{"formula": "cleavage of fluorine from surface-bound AlH₂F, with AlH₂ and F both staying adsorbed, on RuAl(100) terminated by aluminum", "xc": "harmonic transition-state theory on r2SCAN+rVV10//rev-vdW-DF2", "remark": "the same calculation in rev-vdW-DF2 missed its lab check on barriers", "log10 of the rate constant of the forward reaction in s⁻¹ at 200 °C": 1.9, "log10 of the rate constant of the forward reaction in s⁻¹ at 300 °C": 3.8, "log10 of the rate constant of the forward reaction in s⁻¹ at 400 °C": 5.2, "log₁₀(k_−1/s⁻¹), reverse step, per site with θ = 1 for each reacting adsorbate, T = 300 °C": 8.2, "log10 of the reaction probability per gas-surface collision at 300 °C": 0.0}
{"formula": "reaction MoF₆* + Si* → MoF₅* + SiF* on Mo(110) precovered with 10.7 Si per nm²", "case": "simulation cell of 1.12 nm² in the surface plane", "xc": "harmonic transition-state theory on RPBE//rev-vdW-DF2", "remark": "the surface itself rearranges; an adsorbed state may be short-lived; only an estimate, as no saddle converged; may be too fast, as any rise to the separated fragments isn't counted; further bonds break past the saddle", "log10 of the forward rate constant in site⁻¹ s⁻¹ at 200 °C and unit coverages": 7.1, "log10 of the forward rate constant in site⁻¹ s⁻¹ at 300 °C and unit coverages": 8.1, "log10 of the forward rate constant in site⁻¹ s⁻¹ at 400 °C and unit coverages": 8.7}
{"formula": "CH₃C(O)₂CHC(CH)O* + O* -> CH₃C(O)₂CHC(C)O* + OH* on Ru (10-11)", "xc": "harmonic transition-state theory on r2SCAN+rVV10//rev-vdW-DF2", "remark": "the same calculation in rev-vdW-DF2 missed its lab check on barriers", "log10 of the forward rate constant in site⁻¹ s⁻¹ at 200 °C and unit coverages": -3.5, "log10 of the forward rate constant in site⁻¹ s⁻¹ at 300 °C and unit coverages": -0.6, "log10 of the forward rate constant in site⁻¹ s⁻¹ at 400 °C and unit coverages": 1.5, "log₁₀(k_−1/s⁻¹), reverse step, per site with θ = 1 for each reacting adsorbate, T = 300 °C": -1.4}
{"formula": "COOH* dissociation into CO* and OH* on Ir(211)", "xc": "harmonic transition-state theory on RPBE//rev-vdW-DF2", "log10 of the rate constant of the forward reaction in s⁻¹ at 200 °C": 9.5, "log10 of the rate constant of the forward reaction in s⁻¹ at 300 °C": 10.2, "log10 of the rate constant of the forward reaction in s⁻¹ at 400 °C": 10.7, "log₁₀(k_−1/s⁻¹), reverse step, per site with θ = 1 for each reacting adsorbate, T = 300 °C": -0.2}
{"formula": "dissociation of adsorbed CO into adsorbed C and O atoms on Rh(111) with 6.0 preadsorbed CO per nm²", "case": "simulation cell of 1.01 nm² in the surface plane", "xc": "harmonic transition-state theory on r2SCAN+rVV10//rev-vdW-DF2", "remark": "the same calculation in rev-vdW-DF2 missed its lab check on clean surfaces' barriers; the slab's lower magnetic state isn't used", "log10 of the rate constant of the forward reaction in s⁻¹ at 200 °C": -19.5, "log10 of the rate constant of the forward reaction in s⁻¹ at 300 °C": -14.0, "log10 of the rate constant of the forward reaction in s⁻¹ at 400 °C": -10.2, "log₁₀(k_−1/s⁻¹), reverse step, per site with θ = 1 for each reacting adsorbate, T = 300 °C": -2.0, "log10 of the probability of reaction per impinging gas molecule at 300 °C, provided the layer does not block it": -11.9}
{"formula": "loss of one H atom from adsorbed SiH₃N(CH₃)₂ to the surface, forming SiH₂N(CH₃)₂* and H*, on Si-terminated WSi₂(112) in the tetragonal phase", "xc": "harmonic transition-state theory on rev-vdW-DF2", "remark": "this method missed its lab check on barriers; the saddle has no imaginary mode on a rigid slab", "log10 of the rate constant of the forward reaction in s⁻¹ at 200 °C": 8.9, "log10 of the rate constant of the forward reaction in s⁻¹ at 300 °C": 9.4, "log10 of the rate constant of the forward reaction in s⁻¹ at 400 °C": 9.7, "log₁₀(k_−1/s⁻¹), reverse step, per site with θ = 1 for each reacting adsorbate, T = 300 °C": 0.2, "log10 of the reaction probability per gas-surface collision at 300 °C": 0.0}
{"formula": "the reaction TaH2(Cp)* → TaH(Cp)* + H* on N-terminated ε-TaN(10-11)", "xc": "harmonic transition-state theory on RPBE//rev-vdW-DF2", "remark": "the barrier may be too low, as DFT didn't follow the whole path", "log10 of the rate constant of the forward reaction in s⁻¹ at 200 °C": 6.8, "log10 of the rate constant of the forward reaction in s⁻¹ at 300 °C": 8.0, "log10 of the rate constant of the forward reaction in s⁻¹ at 400 °C": 8.8, "log₁₀(k_−1/s⁻¹), reverse step, per site with θ = 1 for each reacting adsorbate, T = 300 °C": 7.7}
{"formula": "reaction NiCp(NO)* → Ni(Cp)* + NO* on Ni(111)", "xc": "harmonic transition-state theory on r2SCAN+rVV10//rev-vdW-DF2", "remark": "the same calculation in rev-vdW-DF2 missed its lab check on barriers", "log10 of the rate constant of the forward reaction in s⁻¹ at 200 °C": 8.1, "log10 of the rate constant of the forward reaction in s⁻¹ at 300 °C": 9.1, "log10 of the rate constant of the forward reaction in s⁻¹ at 400 °C": 9.7, "log₁₀(k_−1/s⁻¹), reverse step, per site with θ = 1 for each reacting adsorbate, T = 300 °C": 7.9, "log10 of the reaction probability per gas-surface collision at 300 °C": 0.0}
{"formula": "CH₃CH(CH₃)NCCHN* → CH₃C(CH₃)NCCHN* + H* on Al/Co-terminated CoAl(110)", "xc": "harmonic transition-state theory on rev-vdW-DF2", "remark": "this method missed its lab check on barriers", "log10 of the rate constant of the forward reaction in s⁻¹ at 200 °C": 6.1, "log10 of the rate constant of the forward reaction in s⁻¹ at 300 °C": 7.3, "log10 of the rate constant of the forward reaction in s⁻¹ at 400 °C": 8.1, "log₁₀(k_−1/s⁻¹), reverse step, per site with θ = 1 for each reacting adsorbate, T = 300 °C": 0.4}
{"formula": "cleavage of hydrogen from surface-bound CH₃N(CH₃)CH₂CHN(CH₂)CH₃, with CH₃N(CH₃)CH₂CN(CH₂)CH₃ and H both staying adsorbed, on NiSi₂(111) terminated by silicon", "xc": "harmonic transition-state theory on RPBE//rev-vdW-DF2", "log10 of the rate constant of the forward reaction in s⁻¹ at 200 °C": -1.3, "log10 of the rate constant of the forward reaction in s⁻¹ at 300 °C": 1.1, "log10 of the rate constant of the forward reaction in s⁻¹ at 400 °C": 2.8, "log₁₀(k_−1/s⁻¹), reverse step, per site with θ = 1 for each reacting adsorbate, T = 300 °C": 2.8}
{"formula": "the reaction SiFI2* → SiI2* + F* on Si-terminated MnP-type RhSi(011) (axes b < a < c)", "xc": "harmonic transition-state theory on RPBE//rev-vdW-DF2", "remark": "a lower path, on which other bonds change too, may exist", "log10 of the rate constant of the forward reaction in s⁻¹ at 200 °C": 6.8, "log10 of the rate constant of the forward reaction in s⁻¹ at 300 °C": 7.8, "log10 of the rate constant of the forward reaction in s⁻¹ at 400 °C": 8.5, "log₁₀(k_−1/s⁻¹), reverse step, per site with θ = 1 for each reacting adsorbate, T = 300 °C": 4.2}
{"formula": "dissociation of SiH₂N(C(CH₃)(NCH₃))(CH₃)* into SiHN(C(CH₃)(NCH₃))(CH₃)* and H* on Si-terminated IrSi(011) (b < a < c setting)", "xc": "harmonic transition-state theory on RPBE//rev-vdW-DF2", "remark": "the saddle has no imaginary mode on a rigid slab; the barrier may be too low, as DFT didn't follow the whole path", "log10 of the rate constant of the forward reaction in s⁻¹ at 200 °C": 10.4, "log10 of the rate constant of the forward reaction in s⁻¹ at 300 °C": 10.9, "log10 of the rate constant of the forward reaction in s⁻¹ at 400 °C": 11.3, "log₁₀(k_−1/s⁻¹), reverse step, per site with θ = 1 for each reacting adsorbate, T = 300 °C": 6.6}
{"formula": "the reaction CH3* → CH2* + H* on Ru/Si-terminated CsCl-type RuSi(110)", "xc": "harmonic transition-state theory on RPBE//rev-vdW-DF2", "log10 of the rate constant of the forward reaction in s⁻¹ at 200 °C": 3.1, "log10 of the rate constant of the forward reaction in s⁻¹ at 300 °C": 4.6, "log10 of the rate constant of the forward reaction in s⁻¹ at 400 °C": 5.6, "log₁₀(k_−1/s⁻¹), reverse step, per site with θ = 1 for each reacting adsorbate, T = 300 °C": 10.4}
{"formula": "cleavage of hydrogen from surface-bound CHCHCHCHCH, with CHCHCHCCH and H both staying adsorbed, on TaSi₂(10-12) terminated by silicon", "xc": "harmonic transition-state theory on r2SCAN+rVV10//rev-vdW-DF2", "remark": "the same calculation in rev-vdW-DF2 missed its lab check on barriers; the surface itself rearranges", "log10 of the rate constant of the forward reaction in s⁻¹ at 200 °C": 5.9, "log10 of the rate constant of the forward reaction in s⁻¹ at 300 °C": 7.2, "log10 of the rate constant of the forward reaction in s⁻¹ at 400 °C": 8.1, "log₁₀(k_−1/s⁻¹), reverse step, per site with θ = 1 for each reacting adsorbate, T = 300 °C": 5.0}
{"formula": "dissociation of adsorbed CH₃CHOH into adsorbed CH₃CHO and H on Co(0001)", "xc": "harmonic transition-state theory on optB88-vdW//rev-vdW-DF2", "remark": "the same calculation in rev-vdW-DF2 missed its lab check on barriers", "log10 of the rate constant of the forward reaction in s⁻¹ at 200 °C": 7.7, "log10 of the rate constant of the forward reaction in s⁻¹ at 300 °C": 8.7, "log10 of the rate constant of the forward reaction in s⁻¹ at 400 °C": 9.5, "log₁₀(k_−1/s⁻¹), reverse step, per site with θ = 1 for each reacting adsorbate, T = 300 °C": 2.1}
{"formula": "the reaction Al(CH3CH(CH2)CH3)3Cl* → Al(CH3CH(CH2)CH3)2Cl* + CH3CH(CH2)CH3* on Al/Ni-terminated NiAl(110)", "xc": "harmonic transition-state theory on RPBE//rev-vdW-DF2", "remark": "only an estimate, as no saddle converged", "log10 of the rate constant of the forward reaction in s⁻¹ at 200 °C": 9.9, "log10 of the rate constant of the forward reaction in s⁻¹ at 300 °C": 10.4, "log10 of the rate constant of the forward reaction in s⁻¹ at 400 °C": 10.7, "log₁₀(k_−1/s⁻¹), reverse step, per site with θ = 1 for each reacting adsorbate, T = 300 °C": 5.2}
{"formula": "the reaction NiCp2* → Ni(cyclo[CCHCHCHCH])(Cp)* + H* on Ni-terminated δ-Ni2Si(100) (axes b < a < c)", "xc": "harmonic transition-state theory on r2SCAN+rVV10//rev-vdW-DF2", "remark": "the same calculation in rev-vdW-DF2 missed its lab check on barriers", "log10 of the rate constant of the forward reaction in s⁻¹ at 200 °C": 3.7, "log10 of the rate constant of the forward reaction in s⁻¹ at 300 °C": 5.4, "log10 of the rate constant of the forward reaction in s⁻¹ at 400 °C": 6.6, "log₁₀(k_−1/s⁻¹), reverse step, per site with θ = 1 for each reacting adsorbate, T = 300 °C": -17.2, "log10 of the reaction probability per gas-surface collision at 300 °C": 0.0}
{"formula": "reaction Ti(Cp)* + H* → Ti* + CpH* on Al-terminated γ-TiAl(110)", "xc": "harmonic transition-state theory on optB88-vdW//rev-vdW-DF2", "remark": "the same calculation in rev-vdW-DF2 missed its lab check on barriers; only an estimate, as no saddle converged", "log10 of the forward rate constant in site⁻¹ s⁻¹ at 200 °C and unit coverages": -17.9, "log10 of the forward rate constant in site⁻¹ s⁻¹ at 300 °C and unit coverages": -12.4, "log10 of the forward rate constant in site⁻¹ s⁻¹ at 400 °C and unit coverages": -8.6, "log₁₀(k_−1/s⁻¹), reverse step, per site with θ = 1 for each reacting adsorbate, T = 300 °C": 11.6}
{"formula": "reaction Si₃H₈* + Cl* → SiH₃SiH₂SiH₂* + HCl* on Si-terminated NbSi₂(10-12)", "xc": "harmonic transition-state theory on r2SCAN+rVV10//rev-vdW-DF2", "remark": "the same calculation in rev-vdW-DF2 missed its lab check on barriers; a lower path, on which other bonds change too, may exist", "log10 of the forward rate constant in site⁻¹ s⁻¹ at 200 °C and unit coverages": -8.2, "log10 of the forward rate constant in site⁻¹ s⁻¹ at 300 °C and unit coverages": -4.2, "log10 of the forward rate constant in site⁻¹ s⁻¹ at 400 °C and unit coverages": -1.4, "log₁₀(k_−1/s⁻¹), reverse step, per site with θ = 1 for each reacting adsorbate, T = 300 °C": 3.0}
{"formula": "the reaction cyclo[C(CH2CH3)(SiI3)CHCHCHCH]* → cyclo[C(CH2CH3)(SiI2)CHCHCHCH]* + I* on Ni/Si-terminated NiSi(111)", "xc": "harmonic transition-state theory on RPBE//rev-vdW-DF2", "remark": "the barrier may be too low, as DFT didn't follow the whole path", "log10 of the rate constant of the forward reaction in s⁻¹ at 200 °C": 6.5, "log10 of the rate constant of the forward reaction in s⁻¹ at 300 °C": 7.8, "log10 of the rate constant of the forward reaction in s⁻¹ at 400 °C": 8.7, "log₁₀(k_−1/s⁻¹), reverse step, per site with θ = 1 for each reacting adsorbate, T = 300 °C": -3.9, "log10 of the reaction probability per gas-surface collision at 300 °C": -12.4}
{"formula": "the reaction CH3* → CH2* + H* on Al-terminated θ-CuAl2(001)", "xc": "harmonic transition-state theory on RPBE//rev-vdW-DF2", "log10 of the rate constant of the forward reaction in s⁻¹ at 200 °C": -4.0, "log10 of the rate constant of the forward reaction in s⁻¹ at 300 °C": -1.2, "log10 of the rate constant of the forward reaction in s⁻¹ at 400 °C": 0.8, "log₁₀(k_−1/s⁻¹), reverse step, per site with θ = 1 for each reacting adsorbate, T = 300 °C": -0.1}
{"formula": "Ti(NH₂)Cl₄* → Ti(NH₂)Cl₃* + Cl* on N/Ti-terminated TiN(100)", "xc": "harmonic transition-state theory on RPBE//rev-vdW-DF2", "log10 of the rate constant of the forward reaction in s⁻¹ at 200 °C": 5.6, "log10 of the rate constant of the forward reaction in s⁻¹ at 300 °C": 6.9, "log10 of the rate constant of the forward reaction in s⁻¹ at 400 °C": 7.8, "log₁₀(k_−1/s⁻¹), reverse step, per site with θ = 1 for each reacting adsorbate, T = 300 °C": 0.5}
{"formula": "CH₃CH(CH₃)NCHCNCH(CH₃)CH₃* → CH₃CH(CH₃)NCHC* + CH₃CH(CH₃)N* on Si-terminated CoSi₂(111)", "xc": "harmonic transition-state theory on RPBE//rev-vdW-DF2", "log10 of the rate constant of the forward reaction in s⁻¹ at 200 °C": 0.7, "log10 of the rate constant of the forward reaction in s⁻¹ at 300 °C": 2.9, "log10 of the rate constant of the forward reaction in s⁻¹ at 400 °C": 4.4, "log₁₀(k_−1/s⁻¹), reverse step, per site with θ = 1 for each reacting adsorbate, T = 300 °C": 5.6}
{"formula": "dissociation of adsorbed CO₂ into adsorbed CO and O on Mo/Si-terminated tetragonal MoSi₂(110)", "xc": "harmonic transition-state theory on r2SCAN+rVV10//rev-vdW-DF2", "remark": "the same calculation in rev-vdW-DF2 missed its lab check on barriers", "log10 of the rate constant of the forward reaction in s⁻¹ at 200 °C": 9.9, "log10 of the rate constant of the forward reaction in s⁻¹ at 300 °C": 10.6, "log10 of the rate constant of the forward reaction in s⁻¹ at 400 °C": 11.0, "log₁₀(k_−1/s⁻¹), reverse step, per site with θ = 1 for each reacting adsorbate, T = 300 °C": -2.0, "log10 of the reaction probability per gas-surface collision at 300 °C": 0.0}